Simulation summary

Crystal & Case & Functional & Remark & Bond distance R(O–Mo) [Å] & Δz above the uppermost heavy atom of the adsorbate-free surface [Å] \\
\hline
bare β-Ga2O3(010) & O atom (bonded to Mo) of intact adsorbed MoO2Cl2, coverage 0.73 per nm² & r²SCAN+rVV10 & the surface is metastable, as it has a lower form; at best metastable, as a reacted form is lower & 1.67 & 3.0 \\